Calculated properties

At the DFT (r2SCAN) level, KN2Nb (No. 92) (anion: N) shows a ΔE_hydrolysis (to NH3) of -1.28 eV per H₂O. According to DFT (r2SCAN), Cr4ZrN5 (I4/m) (anion: N) has a ΔE_hydrolysis (to NH3) of -1.50 eV per H₂O. According to hybrid DFT (HSE06), ZnSiN2 (zinc silicon nitride) (No. 112) (anion: N) has a ΔE_hydrolysis (to NH3) of -0.78 eV per H₂O. According to DFT (r2SCAN), C4NTa5 (No. 87) (anion: N) has a ΔE_hydrolysis (to NH3) of -1.04 eV per H₂O. At the DFT (r2SCAN) level, GeSi5N8 (Pm) (anion: N) shows a ΔE_hydrolysis (to NH3) of -1.23 eV per H₂O. At the DFT (r2SCAN) level, N48W31 (No. 162) (anion: N) shows a ΔE_hydrolysis (to NH3) of -0.86 eV per H₂O.